compound; symmetry; method; remark; highest zone-center phonon [cm-1]
Mg4TeSe3; P-43m; PET-OMAD-S (machine-learned potential); without LO-TO splitting; 302